DFT-r2SCAN gives orthorhombic Mn2Pd5In (space group Pbam) a ρλ along the worst axis of 19.2 ×10⁻¹⁶ Ω m² and a degree of transport spin polarisation of 63 %.
r2SCAN+rVV10 shifted to the HSE06 gap predicts that C16H18ClN3O (space group P-1) has a RI (long-wavelength limit) of 1.82, a high-frequency dielectric constant ε_∞ of 3.32, a n(589 nm) of 1.90, a double refraction at long wavelengths of 0.486, a double refraction for 589 nm light of 0.605 and an Abbe coefficient of 12.